Calculations on gaseous Ta(NtBu)F2 (name: (tert-butylimido)difluorotantalum) with binary-encounter-Bethe (BEB) theory on G0W0 levels//ωB97X-D3(BJ) (remark: not checked against measurements) yield a total EI cross section (70 eV) of 20.6 Å², a total EI cross section (100 eV) of 20.4 Å², a total EI cross section (200 eV) of 16.6 Å², a total EI cross section (500 eV) of 10.0 Å² and a total EI cross section (1000 eV) of 6.15 Å².

With binary-encounter-Bethe (BEB) theory on G0W0 levels//ωB97X-D3(BJ), we obtain for gaseous IrMe(CO)2 (name: dicarbonyl(methyl)iridium) (remark: not checked against measurements) a total EI cross section (70 eV) of 16.2 Å², a total EI cross section (100 eV) of 16.0 Å², a total EI cross section (200 eV) of 13.0 Å², a total EI cross section (500 eV) of 7.86 Å² and a total EI cross section (1000 eV) of 4.82 Å².

With binary-encounter-Bethe (BEB) theory on G0W0 levels//ωB97X-D3(BJ), we obtain for gaseous VCl3(NHMe) (name: trichloro(methylamido)vanadium) (remark: not checked against measurements) a total EI cross section (70 eV) of 19.2 Å², a total EI cross section (100 eV) of 18.7 Å², a total EI cross section (200 eV) of 14.8 Å², a total EI cross section (500 eV) of 8.69 Å² and a total EI cross section (1000 eV) of 5.26 Å².

With binary-encounter-Bethe (BEB) theory on G0W0 levels//ωB97X-D3(BJ), we obtain for gaseous TaCl4(SMe) (name: tetrachloro(methanethiolato)tantalum) (remark: not checked against measurements) a total EI cross section (70 eV) of 25.1 Å², a total EI cross section (100 eV) of 23.9 Å², a total EI cross section (200 eV) of 18.4 Å², a total EI cross section (500 eV) of 10.5 Å² and a total EI cross section (1000 eV) of 6.29 Å².

Calculations on gaseous SiMeBr (name: bromo(methyl)silicon) with binary-encounter-Bethe (BEB) theory on G0W0 levels//ωB97X-D3(BJ) (remark: not checked against measurements) yield a total EI cross section (70 eV) of 11.3 Å², a total EI cross section (100 eV) of 10.5 Å², a total EI cross section (200 eV) of 7.80 Å², a total EI cross section (500 eV) of 4.34 Å² and a total EI cross section (1000 eV) of 2.57 Å².

Calculations on gaseous Sc(tBu)Cl2 (name: (tert-butyl)dichloroscandium) with binary-encounter-Bethe (BEB) theory on G0W0 levels//ωB97X-D3(BJ) (remark: not checked against measurements) yield a total EI cross section (70 eV) of 22.4 Å², a total EI cross section (100 eV) of 21.6 Å², a total EI cross section (200 eV) of 16.8 Å², a total EI cross section (500 eV) of 9.72 Å² and a total EI cross section (1000 eV) of 5.85 Å².

With binary-encounter-Bethe (BEB) theory on Hartree-Fock orbitals with an ωB97M-V threshold, we obtain for gaseous Sb(tBu)Cl2 (name: (tert-butyl)dichloroantimony) (remark: not checked against measurements) a total EI cross section (70 eV) of 20.5 Å², a total EI cross section (100 eV) of 19.7 Å², a total EI cross section (200 eV) of 15.3 Å², a total EI cross section (500 eV) of 8.77 Å² and a total EI cross section (1000 eV) of 5.27 Å².

With binary-encounter-Bethe (BEB) theory on G0W0 levels//ωB97X-D3(BJ), we obtain for gaseous AlMe3(NMe3) (name: trimethyl(trimethylamine)aluminium) (remark: not checked against measurements) a total EI cross section (70 eV) of 24.9 Å², a total EI cross section (100 eV) of 23.9 Å², a total EI cross section (200 eV) of 18.6 Å², a total EI cross section (500 eV) of 10.7 Å² and a total EI cross section (1000 eV) of 6.44 Å².

With binary-encounter-Bethe (BEB) theory on G0W0 levels//ωB97X-D3(BJ), we obtain for gaseous MoCl(CO)3 (name: tricarbonylchloromolybdenum) (remark: not checked against measurements) a total EI cross section (70 eV) of 17.6 Å², a total EI cross section (100 eV) of 17.5 Å², a total EI cross section (200 eV) of 14.3 Å², a total EI cross section (500 eV) of 8.67 Å² and a total EI cross section (1000 eV) of 5.32 Å².

Calculations on gaseous 1,3-C4H6 (name: 1,3-butadiene) with binary-encounter-Bethe (BEB) theory on G0W0 levels//ωB97X-D3(BJ) (remark: not checked against measurements) yield a total EI cross section (70 eV) of 10.3 Å², a total EI cross section (100 eV) of 9.99 Å², a total EI cross section (200 eV) of 7.84 Å², a total EI cross section (500 eV) of 4.55 Å² and a total EI cross section (1000 eV) of 2.75 Å².

With binary-encounter-Bethe (BEB) theory on G0W0 levels//ωB97X-D3(BJ), we obtain for gaseous GaClI (name: chloroiodogallium) (remark: not checked against measurements) a total EI cross section (70 eV) of 11.9 Å², a total EI cross section (100 eV) of 11.2 Å², a total EI cross section (200 eV) of 8.55 Å², a total EI cross section (500 eV) of 5.03 Å² and a total EI cross section (1000 eV) of 3.10 Å².

With binary-encounter-Bethe (BEB) theory on G0W0 levels//ωB97X-D3(BJ), we obtain for gaseous GeMe(NH2)3 (name: triamino(methyl)germane) (remark: not checked against measurements) a total EI cross section (70 eV) of 15.2 Å², a total EI cross section (100 eV) of 14.8 Å², a total EI cross section (200 eV) of 11.7 Å², a total EI cross section (500 eV) of 6.81 Å² and a total EI cross section (1000 eV) of 4.11 Å².